Simulation summary

formula  symmetry  method  modulus of rigidity (G) [GPa]  modulus of elasticity [GPa]
Ge3Te4  R-3m  r²SCAN+rVV10  8  24
CaMg8Cu4 intermetallic  I4/mmm  r2SCAN meta-GGA  26  68
barium nickel fluoride (BaNi2F6)  P-31m  r2SCAN meta-GGA  23  63
AsBBa3O3  P63/mmc  r²SCAN+rVV10  31  77